Calculated properties

* decomposition of adsorbed cyclo[CH(SiH₃)CHCHCHCH] to adsorbed cyclo[CH(SiH₂)CHCHCHCH] and adsorbed H on Si-terminated PtSi(011) (cell axes b < a < c): optB88-vdW//rev-vdW-DF2 (remark: not checked against measurements) reaction energy for separately adsorbed reactants and products -0.85 eV
* GaEt3 adsorbed on fluorinated α-Al2O3(0001), with 15.3 bridging F per nm², associative (non-dissociative) adsorption at 0.73 nm⁻²: r²SCAN+rVV10 substrate deformation energy E_def,sub 0.00 eV, E(adsorbate in adsorbed geometry) − E(relaxed free adsorbate) 0.01 eV, interaction energy (E_int) of the distorted fragments, adsorbate and surface -0.58 eV, ΔEc,nl on adsorption (nonlocal dispersion term) -0.44 eV
* polar orthorhombic (Pca21) HfO₂, coherent (nucleation-free) switching through Pbcm, oxygen shifting across the cation planes, (011) film, -2% biaxial strain: DFT-LDA (remark: not checked against measurements) Psp (half the switching charge along c) 66.2 μC/cm2
* interstitial fluorine in amorphous gallium zinc oxide (Ga:Zn = 5:1), site where it relaxes to a fluoride ion in the -1 charge state, F coordinated to Ga (1.95 Å) and Zn (2.02 Å), Fermi level at the CBM, relative to ½F₂: r²SCAN (remark: a learned potential made the glass; not checked against measurements; one site in one model) energy required to form the defect in charge state -1 -3.87 eV
* removal of the CF₃C(O)CC(CF₃)O ligand from adsorbed Ru(CF₃C(O)CC(CF₃)O) on Ru(0001) to form Ru* + CF₃C(O)CC(CF₃)O*: RPBE//rev-vdW-DF2 (remark: the saddle has no imaginary mode on a rigid slab) reaction barrier measured from the adsorbed reactant 0.38 eV
* reaction cyclo[CCCHCHCH]* → CCHCHCHC* on Sc/Si-terminated ScSi(010) (axes c < a < b): r²SCAN+rVV10//rev-vdW-DF2 (remark: the same calculation in rev-vdW-DF2 missed its lab check) reaction barrier measured from the adsorbed reactant 1.09 eV
* HfF4(100), ligand transfer F* + TiCl4 → Cl* + TiFCl3, which hands Cl to a top Hf atom (originally bonded to 6 F), 1.52 nm² cell: transition-state theory on RPBE//r²SCAN+rVV10 (remark: r2SCAN+rVV10 missed its lab check on barriers; a higher saddle may lie on the way; a lower path may exist; the products lie above the transition state; the saddle may be that of another motion) log10 of the reaction rate per free site (s⁻¹) from the gas at 1 Torr and 150 °C -12.3, log10 of the reaction rate per free site (s⁻¹) from the gas at 1 Torr and 250 °C -10.0, log10 of the reaction rate per free site (s⁻¹) from the gas at 1 Torr and 350 °C -8.3
* undercoordinated C site (three Si neighbors, one dangling bond) to which F has been added near the boundary between Al₂O₃ and 4H-SiC(0001), depth 1.0 Å in the 4H-SiC, Al₂O₃ on C-face (0001̄), interface 2: r²SCAN (remark: one site in one model; the site was built around H, so may be tight; a lower structure may be missing; includes a wider rearrangement of the stack; not checked against measurements) binding energy (positive if bound) relative to interstitial F 4.8 Å into the 4H-SiC (Fermi level at mid-gap of 4H-SiC) 5.17 eV, binding energy (positive if bound) relative to interstitial F 4.8 Å into the 4H-SiC (Fermi level at the CBM of 4H-SiC) 5.17 eV